Simulation summary

crystal, case, theory, ionization potential (IP) [eV]
Zr2S3Se, two-dimensional structure, HSE06, 7.3